Computed values

BiAuPdSn in P3m1 by PET-MAD-S 1.6 (machine-learned potential) => volume 23.0 Å³ per atom
ordered Hf0.75Ti0.25Se2 in C2/m by PET-MAD-S 1.6 (machine-learned potential) => volume 24.4 Å³ per atom